First-principles data

TaNb<sub>5</sub>Co<sub>4</sub>Cu<sub>2</sub> in I4/mmm, no. 139 by HSE06 => density of states within about 0.4 eV of the Fermi level 0.716 states/eV per atom, energy of mixing from Ta3Co2Cu and Nb3Co2Cu in the P4/mmm structure -5.966 meV/atom
MgMoPt6 in P4/mmm, Cd substituting for Mg, 1 in 4 by GGA-PBEsol => density of states within about 0.4 eV of the Fermi level 0.684 states/eV per atom